DFT results

AlN (110) surface (F-43m), 18.6 Å slab
functional: r2SCAN meta-GGA
electron affinity χ: 2.5 eV
experiment: AlN (phase not stated): electron affinity 1.9 eV (clean surface, approximate)